Simulation summary

AlPtTi in P6$_3$/mmc, no. 194, V$_{\mathrm{Pt}}^{×}$ center, 36-site supercell, all Δμ = 0 relative to the elemental phases by WC (remark: doubtful: it includes the strain energy of another functional's geometry) => E$_f$ 3.24 eV
AgRaNaAs$_2$ in F222, no. 22 by DFT (r2SCAN) => cell parameter a 6.715 Å, cell parameter along the b axis 6.716 Å, lattice constant c 11.38 Å, ρ$_{calc}$ 6.560 g/cm³, average distance from each atom to its closest neighbor 2.874 Å, average nearest-neighbor distance around Na (CN = 4) 2.848 Å
MnC2N2S2 in P-1, N_C⁰, 28-atom supercell, referenced to the pure elements by rev-vdW-DF2 => E$_f$ 0.00 eV
AlScN$_2$ in R3m, no. 160, S$_{\mathrm{N}}$ center (next to 4 Sc), 1-in-16 replacement by DFT (r2SCAN) => total spin magnetic moment of the cell 1 μB, largest on-site spin moment 0.106 μB
Al$_3$In$_2$P$_3$As$_2$ in Imm2, no. 44 by MACE-MPA-0 (machine-learned potential) => θ$_D$ from elastic constants 344.5 K
Al2AsSb in P3m1 by TASK => theoretical largest gap near E$_F$ 1.706 eV, theoretical HOMO-LUMO gap 1.706 eV
InAu$_2$Mg$_4$(10$\bar{1}$1) surface in R$\bar{3}$m, no. 166, 4.0 Å thick layer by rev-vdW-DF2 (remark: doubtful: it includes the strain energy of another functional's geometry) => γ$_{surf}$ 0.93 J m⁻²
Ru$_3$MoSi$_2$, (110)-oriented slab, roughly 8 angstroms thick, using the ordered phase's crystallographic axes by hybrid DFT (HSE06) => density of electronic states g(E) within roughly 0.2 eV on either side of the Fermi level 0.302 states/eV per atom
NiPdScMg in F$\bar{4}$3m, no. 216, V$_{\mathrm{Pd}}^{×}$ center, 32-site supercell, all Δμ = 0 relative to the elemental phases by MACE-MPA-0 (machine-learned potential) => E$_f$ 1.83 eV
Tl$_2$HSBr, (100)-oriented slab, film thickness ~12 Å, plane indexed on the ordered lattice, In replacing the outermost Tl atoms by HSEsol => theoretical direct band gap 2.386 eV
Al$_2$Mg$_2$CaN$_4$ in Cm, no. 8 by hybrid DFT (HSE06) => absorption edge at α = 10 μm⁻¹ 4.748 eV, reflectance R at λ = 589 nm 13.03 %, index of refraction at 589 nm 2.130, extinction coefficient at 589 nm 0.000, index of refraction at 193 nm 2.627, extinction coefficient at 193 nm 1.022
Ti6CuGa2 in P-62m, (10-10) surface, 6.3 Å film by DFT-PBEsol => work function φ 4.21 eV
GaZn$_4$Ca$_5$(101) surface in P4/mmm, no. 123, 10.6 Å thick layer by DFT-PBEsol => density of electronic states g(E) within roughly 0.2 eV on either side of the Fermi level 0.575 states/eV per atom
Nb$_2$Sr$_2$O$_7$ in C2/m, no. 12, V$_{\mathrm{Sr}}^{×}$ center, 33-site supercell, all Δμ = 0 relative to the elemental phases by SevenNet-l3i5 (machine-learned potential) => E$_f$ 9.29 eV
CoCaLiH$_6$, (110)-oriented slab, around 9 angstroms thick, outermost hydrogen swapped out for bromine by DFT (r2SCAN) (remark: doubtful) => spin polarization near E$_F$ 44.84 %, largest on-site spin moment 0.784 μB
Sb$_2$SSe$_2$ in Cm, no. 8 by rVV10 => isotropic shear modulus μ (Hill approximation) 22.60 GPa, E$_{VRH}$ 56.88 GPa, Poisson's ratio (Voigt–Reuss–Hill average) 0.259